Computed values

Ca8Bi5As (space group I-4) / r2SCAN+rVV10 / shear modulus 18.0 GPa / Young's modulus (Y) 47.0 GPa / Poisson's ratio σ 0.30 / density 5.62 g/cm3 / bulk modulus B 40.0 GPa / universal anisotropy factor A$_U$ 0.76
monoclinic Ba$_2$Sb$_2$O$_5$ (space group P2$_1$/c) / r²SCAN / shear modulus 27.3 GPa / Young's modulus (Y) 69.2 GPa / Poisson's ratio σ 0.27 / density 6.12 g/cm3 / bulk modulus B 41.2 GPa / universal anisotropy factor A$_U$ 1.6
hexagonal Nb$_2$Fe$_3$Sn (space group P6$_3$/mmc) / r²SCAN / shear modulus 70.0 GPa / Young's modulus (Y) 183 GPa / Poisson's ratio σ 0.31 / density 8.59 g/cm3 / bulk modulus B 157 GPa / universal anisotropy factor A$_U$ 0.29
tetragonal Sr$_5$Ag$_2$Ga (space group I4/mcm) / r²SCAN / shear modulus 11.1 GPa / Young's modulus (Y) 29.0 GPa / Poisson's ratio σ 0.31 / density 4.24 g/cm3 / bulk modulus B 24.8 GPa / universal anisotropy factor A$_U$ 0.23
AlB2-type gadolinium diboride / r²SCAN / shear modulus 122 GPa / Young's modulus (Y) 287 GPa / Poisson's ratio σ 0.18 / density 7.96 g/cm3 / bulk modulus B 150 GPa / universal anisotropy factor A$_U$ 0.24 [measured: density = 7.96 g/cm³ (AlB2 type, calculated from lattice constants)]
orthorhombic V$_3$Ru$_4$Ga (space group Pmmm) / r²SCAN / shear modulus 114 GPa / Young's modulus (Y) 297 GPa / Poisson's ratio σ 0.30 / density 9.73 g/cm3 / bulk modulus B 251 GPa / universal anisotropy factor A$_U$ 0.01
monoclinic ordered Cs$_{0.5}$Li$_{0.5}$Cl (space group C2/c) / r2SCAN+rVV10 / shear modulus 8.2 GPa / Young's modulus (Y) 21.4 GPa / Poisson's ratio σ 0.30 / density 3.03 g/cm3 / bulk modulus B 17.0 GPa / universal anisotropy factor A$_U$ 1.5
Mg3Pt4Al (space group P4/mmm) / r²SCAN / shear modulus 64.0 GPa / Young's modulus (Y) 168 GPa / Poisson's ratio σ 0.31 / density 12 g/cm3 / bulk modulus B 148 GPa / universal anisotropy factor A$_U$ 0.60